Simulation summary

[r2SCAN+rVV10] K1 Pd2 Sb2 (space group C2/m, no. 12): K 3p orbital occupancy per atom = 6.0, mean energy of the filled potassium 3p states measured from the Fermi level = -14.47 eV, Pd 4d orbital occupancy per atom = 9.4, mean energy of the filled palladium 4d states measured from the Fermi level = -3.32 eV, Sb 5s orbital occupancy per atom = 1.7, mean energy of the filled antimony 5s states measured from the Fermi level = -9.58 eV
[r²SCAN] Ga12 Sc3 Ti1 (space group P4/mmm, no. 123): Sc 3d orbital occupancy per atom = 2.1, mean energy of the filled scandium 3d states measured from the Fermi level = -2.37 eV, Ti 3d orbital occupancy per atom = 3.1, mean energy of the filled titanium 3d states measured from the Fermi level = -2.08 eV, Ga 4s orbital occupancy per atom = 1.1, mean energy of the filled gallium 4s states measured from the Fermi level = -6.60 eV
[r²SCAN] Ag1 Ca1 La1 Zn1 (space group F4̄3m, no. 216): La 5d orbital occupancy per atom = 3.0, mean energy of the filled lanthanum 5d states measured from the Fermi level = -1.48 eV, La 4f orbital occupancy per atom = 0.1, mean energy of the filled lanthanum 4f states measured from the Fermi level = -1.26 eV, Ag 4d orbital occupancy per atom = 9.8, mean energy of the filled silver 4d states measured from the Fermi level = -4.94 eV
[r²SCAN] Au2 La6 N1 (space group P2₁/c, no. 14): La 5d orbital occupancy per atom = 2.1, mean energy of the filled lanthanum 5d states measured from the Fermi level = -1.51 eV, La 4f orbital occupancy per atom = 0.1, mean energy of the filled lanthanum 4f states measured from the Fermi level = -1.75 eV, Au 5d orbital occupancy per atom = 9.4, mean energy of the filled gold 5d states measured from the Fermi level = -5.06 eV
[r2SCAN+rVV10] K1 Mn1 Te3 Tm1 (space group Cmcm, no. 63): K 3p orbital occupancy per atom = 6.0, band center ε_3p − E_VBM of occupied K states = -13.86 eV, Tm 5d orbital occupancy per atom = 1.9, Mn 3d orbital occupancy per atom = 5.4, band center ε_3d − E_VBM of occupied Mn states = -2.87 eV, Te 5s orbital occupancy per atom = 1.8
[r²SCAN] Ti2Cd (space group I4/mmm): Ti 3d orbital occupancy per atom = 3.0, mean energy of the filled titanium 3d states measured from the Fermi level = -1.35 eV, Cd 4d orbital occupancy per atom = 9.9, mean energy of the filled cadmium 4d states measured from the Fermi level = -9.12 eV
[r2SCAN+rVV10] Ag2 Ba1 Bi2 (space group P4/nmm, no. 129): Bi 6p orbital occupancy per atom = 4.0, mean energy of the filled bismuth 6p states measured from the Fermi level = -2.48 eV
[r²SCAN] O3 Rb1 V1 (space group Pbcm, no. 57): Rb 4p orbital occupancy per atom = 6.0, band center ε_4p − E_VBM of occupied Rb states = -8.25 eV, V 3d orbital occupancy per atom = 3.0, band center ε_3d − E_VBM of occupied V states = -2.73 eV, O 2p orbital occupancy per atom = 4.8, band center ε_2p − E_VBM of occupied O states = -1.74 eV